Computed values

CsC$_2$N$_5$ (space group C2/c, monoclinic), boron replacing carbon (B$_{C}$) (2-fold site), 1/8 substitution by HSE06 (remark: doubtful: it relaxed to a cell whose proportions differ from the given one's by over 8%) => computed widest band gap in the vicinity of the Fermi level 3.450 eV, computed energy of the lowest unoccupied state relative to the highest occupied state 2.374 eV, total magnetization of the cell 1 μB, maximum atom-resolved spin moment 0.373 μB
Pt5Cu7 (space group C2/m), (010) surface, 8.1 Å film by HSE06 (remark: doubtful: it includes the strain energy of another functional's geometry) => surface energy σ 1.60 J/m2